{"formula": "gadolinium oxytelluride (Gd2O2Te)", "sg": "I4/mmm, #139", "xc": "r2SCAN", "shear modulus G [GPa]": 41, "Young's modulus [GPa]": 106}
{"formula": "Co6Fe3Pr2Si9", "sg": "Cmmm, #65", "xc": "r2SCAN", "shear modulus G [GPa]": 104, "Young's modulus [GPa]": 259}
{"formula": "Pd2Nb", "sg": "Immm, #71", "xc": "r2SCAN", "shear modulus G [GPa]": 80, "Young's modulus [GPa]": 212}
{"formula": "Al2PbS4", "sg": "Cccm, #66", "xc": "r2SCAN+rVV10", "shear modulus G [GPa]": 26, "Young's modulus [GPa]": 65}
{"formula": "PdLaSb2", "sg": "P4/nmm, #129", "xc": "r2SCAN", "shear modulus G [GPa]": 28, "Young's modulus [GPa]": 75}
{"formula": "VNi3Al2", "sg": "P-3m1", "xc": "r2SCAN", "shear modulus G [GPa]": 84, "Young's modulus [GPa]": 221}
{"formula": "CsCl-type GaRh", "xc": "PBE", "shear modulus G [GPa]": 64.5, "Young's modulus [GPa]": 173}
{"formula": "MnBeMgO4", "sg": "Pnma, #62", "xc": "r2SCAN+U", "shear modulus G [GPa]": 107, "Young's modulus [GPa]": 265}